Simulation summary

Ge3TeS2 (C2/m) / r2SCAN+rVV10 / magnetic moment 0.0 μ_B/atom
ScNb4C4 (C2/m) / r²SCAN / magnetic moment 0.0 μ_B/atom